According to PET-OMAD-S (machine-learned potential), TiRu₂CN₂ (P3̄m1, trigonal) has a bulk elastic modulus of 272 GPa.
According to DFT (r2SCAN), Zn₄TeSe₃ (Cm, monoclinic) (remark: doubtful: this method may have relaxed the cell to another structure than the given one) has a bulk elastic modulus of 18 GPa.
At the DFT (LDA) level, CoAlSi (F4̄3m, cubic) shows a bulk elastic modulus of 163 GPa.
At the SevenNet-0 (machine-learned potential) level, InAl₄BAs₆ (P3m1, trigonal) shows a bulk elastic modulus of 65 GPa.
At the DFT (PBEsol) level, B₄P₂AsSb (P4̄m2, tetragonal) shows a bulk elastic modulus of 143 GPa.
At the PET-OMat-S (machine-learned potential) level, Ir3PtAl4 (Pmmm) shows a bulk elastic modulus of 213 GPa.
According to PET-OMat-S (machine-learned potential), Er₃Sb₂Te (P3̄m1, trigonal) has a bulk elastic modulus of 59 GPa.
According to PET-MAD-S 1.6 (machine-learned potential), In₂Ga₂N₃Sb (Amm2, orthorhombic) has a bulk elastic modulus of 89 GPa.